Simulation summary

Q: What does r2SCAN meta-GGA give for Ti₃MoAl₂ (P-3m1, No. 164)?
A: The electron–phonon coupling constant times mean square phonon energy (r2SCAN, including any spin–orbit correction) is 103 meV² and the logarithmic moment ω_log of the Eliashberg spectral function at the r2SCAN level, after any spin-orbit correction is 20.5 meV.

Q: What does HSE06 hybrid DFT give for Li₃MoN₃ (Cmc2₁, No. 36)?
A: The calculated energy gap is 2.9 eV.

Q: What does r2SCAN meta-GGA give for Ag₂GaBO₄ (I-4, No. 82)?
A: The shear modulus is 34 GPa and the Young's modulus (Y) is 94 GPa.

Task: estimate the HSE06 hybrid DFT result for wurtzite-derived orthorhombic ZnSnN₂ (Pna2₁, No. 33).
Answer: lattice thermal conductivity along the most conductive direction at 300 K from the Boltzmann transport equation with HSE06 47.87 W m-1 K-1